{"formula": "a-In–Ga–Zn–O with cation ratio In:Ga:Zn = 1:1:2", "case": "O atom (neighbours Ga at 1.83 Å (which has 3 O), Zn at 1.95 Å (4 O), Zn at 2.09 Å (4 O), In at 2.39 Å (5 O); 2.63 Å from the defect) at an O vacancy with one H 4.0 Å away (charge 0; as H on metal; the missing O was bonded to 2 In and 2 Zn; the metals nearest to the vacant site are Ga at 1.8 Å, In at 2.0 Å, Zn at 2.1 Å, Zn at 2.8 Å and Zn at 3.3 Å)", "xc": "HSE06 on r²SCAN geometries", "remark": "a learned potential made the glass; this form is never the stable one in HSE06", "s-like net spin within the atom's PAW radius [electrons]": 0.009, "l = 1 projected spin population in the atom's PAW augmentation sphere [electrons]": 0.098}
{"formula": "gaseous Cu(OH)(iPr-amd)", "case": "name: (N,N'-diisopropylacetamidinato)(hydroxo)copper", "xc": "B2GP-PLYP-D3(BJ)//ωB97X-D3(BJ)", "remark": "not checked against measurements; the double hybrid and the other functionals disagree", "electron affinity at the fixed neutral geometry [eV]": 1.66, "electron affinity (adiabatic, anion rearranged) [eV]": 2.96}
{"formula": "reaction Cu(hfac)(cod)(g) + 2 Al(C2H5)3(g) → CuAl(s) + Al(C2H5)2(hfac)(g) + cod(g) + 2 C2H4(g) + 2 C2H6(g)", "case": "cod: 1,5-cyclooctadiene, hfac: hexafluoroacetylacetonate", "xc": "RPBE//rev-vdW-DF2", "remark": "this method missed its lab check, putting depositions too far uphill", "electronic energy of reaction [eV]": -2.46, "reaction free energy ΔG(T = 200 °C, pi = 1 bar for each gas) [eV]": -4.28, "reaction free energy ΔG(T = 300 °C, pi = 1 bar for each gas) [eV]": -4.64, "reaction free energy ΔG(T = 400 °C, pi = 1 bar for each gas) [eV]": -4.99}
{"formula": "4H-CSi", "case": "boron–beryllium complex (B_Si–Be_Si), 4H polytype, charge 0, spin 1/2, on the hexagonal site of Si and the hexagonal site of Si, about C1 symmetry, nucleus: B with 4 C at 1.60 to 1.91 Å, part of the defect, 3.54 Å from the atom with the most spin", "xc": "DD-PBE0 on HSE06 geometries", "remark": "the cell is far too small for this state", "¹¹B Fermi contact term A_iso [MHz]": -2.75, "¹¹B anisotropic hyperfine constant b (A∥ = a + 2b) [MHz]": 0.51, "CQ(¹¹B) [MHz]": 1.75, "site spin magnetisation (Voronoi-cell integration) [electrons]": 0.003}
{"formula": "C_Si + H near the HfO2/Si(001) interface", "case": "3.2 Å into the silicon from its upper (001) interface with HfO2 (interface 1)", "xc": "HISS", "remark": "one site in one model; the passivant doesn't stay bonded at the defect; its depth differs with its charge; not checked against measurements", "passivation reaction energy ΔEr (products minus reactants, H2 molecules as the atom reservoir, EF at mid-gap of Si) [eV]": -0.72}
{"formula": "isolated molybdenum adatom on the (111) surface of platinum subjected to 1.5% tensile biaxial strain", "xc": "PBEsol", "shortest interatomic distance to Pt at the top of the lowest hopping barrier [Å]": 2.30, "height above the topmost atom of the clean surface at the saddle point of the lowest-barrier hop [Å]": 1.53, "net atomic charge from Bader analysis at the saddle of the easiest hop [e]": 0.96, "absolute Hirshfeld spin moment of the adatom at the saddle point of the easiest hop [μ_B]": 0.00}
{"formula": "amorphous Ta2O5 with 4.7 OH groups/nm²", "case": "N atom (in C4H12HfN2; bonded to 2 C and Hf; one of 2 alike) of the adsorbed product of the step O-H* + O-Hf(NMe2)3* → (O)2Hf(NMe2)2* + HNMe2 (earlier: Hf(NMe2)4 binds at O-H and loses NMe2 as HNMe2), at a coverage of 0.79/nm²", "xc": "HSE06 ΔSCF on r²SCAN+rVV10 geometries", "remark": "its lab check passed, but had no case like this; one small patch, and a learned potential made the glass; the surface is metastable, as it has a lower form; the product may have lower forms", "BE(N 1s) relative to E_vac of the surface prior to adsorption (single-line experimental calibration) [eV]": 402.64}
{"formula": "initially bare amorphous Al2O3 surface at an adsorbed HCl coverage of 5.4 nm⁻²", "case": "1.11 nm² surface cell", "xc": "r²SCAN+rVV10", "remark": "a rebuilt layer, which a real surface needn't reach; one patch of a glass that a learned potential made", "local LUMO energy in the slab's upper half (vacuum level as zero) [eV]": -3.56}
{"formula": "surface reaction CHCHCHCHCH_ads → CHCHCH_ads + C2H2_ads on NiAl(100), Al termination", "xc": "harmonic transition-state theory on RPBE//rev-vdW-DF2", "log10 of the forward rate constant in s⁻¹ at 200 °C": 6.4, "log10 of the forward rate constant in s⁻¹ at 300 °C": 7.6, "log10 of the forward rate constant in s⁻¹ at 400 °C": 8.5, "log10 of the backward rate constant in site⁻¹ s⁻¹ at 300 °C and unit coverages": -0.6}
{"formula": "Ge(100)-(2×1), with one H on each dimer atom", "case": "band of the rock of CH3 bonded to Si (the 3rd highest in wavenumber of 3 such; one mode per cell) at the reacting site after the step Ge-H* + SiMe3(NMe2) → Ge-SiMe3* + HNMe2, 1.3 nm² cell", "xc": "rev-vdW-DF2", "remark": "the product may have lower forms", "harmonic normal-mode frequency [1/cm]": 663}
{"formula": "a P vacancy near the interface of Al2O3 on In-terminated InP(001)", "case": "7.9 Å into the InP from interface 2, the lower cation-terminated (001) face of InP against Al2O3, at a site bonded to 4 In", "xc": "HISS", "remark": "one site in one model; shallow levels aren't counted", "equilibrium charge state with EF = E_VBM of InP [e]": 3, "lowest-energy charge state with the Fermi level at the InP CBM [e]": -1}
{"formula": "slab model of the orthorhombic Pca21 Hf0.5Zr0.5O2 (101) surface (free-standing, 6 cation layers)", "case": "polarization along c, alternating Hf and Zr planes, 1×2 supercell, 1 O²⁻ moved from the negative to the positive surface per 74 Å² cell", "xc": "HSE06 on r²SCAN+rVV10 geometries", "remark": "not checked against measurements; the bare film is only metastable", "per-pair energy of adding charges to the surfaces of the bare film (negative means energetically favourable) [eV]": -0.426, "IP − IP_bare (each from the bulk valence band edge and averaged over both faces) [eV]": -0.26}